DFT results

At the PBE+SOC level, LaPbAlNbO6 (F-43m, no. 216) (P = 5 GPa) shows an electronic DOS in a window of about ±0.2 eV centered on the Fermi energy of 0.549 states/eV per atom.
At the PBE level, L12 TaIr3 (Pm-3m) shows an electronic DOS in a window of about ±0.2 eV centered on the Fermi energy of 0.372 states/eV per atom, a Fermi-surface average of vF of 5.932 10⁵ m/s, an arithmetic mean of the Voigt and Reuss shear moduli of 208.8 GPa, a modulus of elasticity (Hill average) of 515.9 GPa, an elastic stiffness constant C11 of 532.6 GPa and an elastic stiffness constant C12 of 221.1 GPa.
At the PBEsol level, LuScTe2 (R-3m, no. 166) shows an electronic DOS in a window of about ±0.2 eV centered on the Fermi energy of 0.659 states/eV per atom and a Fermi-surface average of vF of 5.569 10⁵ m/s.
According to LDA, RuPtNi2Si4 (Pm, no. 6) (ε_[100] = +3%, uniaxial) has an electronic DOS in a window of about ±0.2 eV centered on the Fermi energy of 0.296 states/eV per atom.
At the PBE level, TiTaCo6 (P4/mmm, no. 123) (+3.38% [110]/[001] shear strain) shows an electronic DOS in a window of about ±0.2 eV centered on the Fermi energy of 1.158 states/eV per atom, a strain energy of 7.022 meV/atom and a shearing stress of 5.607 GPa.
At the PBE level, YMg3Si2 (P6/mmm, no. 191) shows an electronic DOS in a window of about ±0.2 eV centered on the Fermi energy of 0.481 states/eV per atom.
At the LDA level, TiW2CN2 (Amm2, no. 38) (remark: doubtful) shows an electronic DOS in a window of about ±0.2 eV centered on the Fermi energy of 0.070 states/eV per atom.
At the PBEsol level, RhCo3 (Cmmm, no. 65) (under biaxial strain of -0.8% in the (010) plane) shows an electronic DOS in a window of about ±0.2 eV centered on the Fermi energy of 1.324 states/eV per atom, a spin polarisation near the Fermi level of -56.11 % and a largest atomic spin magnetic moment of 1.897 μ_B.
At the PBE level, B1 YSe (under biaxial strain of -2% in the (001) plane) shows an electronic DOS in a window of about ±0.2 eV centered on the Fermi energy of 0.494 states/eV per atom, a Fermi-surface average of vF of 8.326 10⁵ m/s, a strain energy of 13.39 meV/atom and an average in-plane stress (σxx + σyy)/2 (tensile > 0) of -4.716 GPa.
At the PBE level, ZnSnO3 (Cm, no. 8) (remark: doubtful) shows an electronic DOS in a window of about ±0.2 eV centered on the Fermi energy of 0.047 states/eV per atom.
According to PBE+SOC, AuCu3-type YIn3 (Pm-3m, no. 221) has an electronic DOS in a window of about ±0.2 eV centered on the Fermi energy of 0.475 states/eV per atom.
At the PBE level, CuInSn (I4mm, no. 107) (P = 3 GPa) (remark: doubtful) shows an electronic DOS in a window of about ±0.2 eV centered on the Fermi energy of 0.465 states/eV per atom and a Fermi-surface average of vF of 10.04 10⁵ m/s.
According to PBE, Sr3Mg3N4 (P2/m, no. 10) (remark: doubtful) has an electronic DOS in a window of about ±0.2 eV centered on the Fermi energy of 0.036 states/eV per atom.
According to PBEsol, CaF2-type NiSi2 (+3.6% strain along [001], no Poisson relaxation) has an electronic DOS in a window of about ±0.2 eV centered on the Fermi energy of 0.304 states/eV per atom, a Fermi-surface average of vF of 6.831 10⁵ m/s, a strain energy of 9.760 meV/atom and a uniaxial normal stress (compression negative) of 6.588 GPa.
According to MS2, In2Ga2N3Sb (Pm, no. 6) has an electronic DOS in a window of about ±0.2 eV centered on the Fermi energy of 0.146 states/eV per atom.
At the PW91 level, AgCuCd (Imma) shows an electronic DOS in a window of about ±0.2 eV centered on the Fermi energy of 0.344 states/eV per atom.